How well do first-principles methods describe AlB2-type CaGa2?

### Lattice constant a
| source | value | notes |
|---|---|---|
| lab | 4.31 Å | AlB2 type |
| r2SCAN | 4.244 Å | calculated |
| PBE | 4.34 Å | calculated |

### Lattice constant c
| source | value | notes |
|---|---|---|
| lab | 4.31 Å | AlB2 type |
| lab | 4.314 Å | AlB2 type |
| lab | 4.323 Å | AlB2 type |
| lab | 4.327 Å | C32 |
| PBE | 4.312 Å | calculated |
| r2SCAN | 4.391 Å | calculated |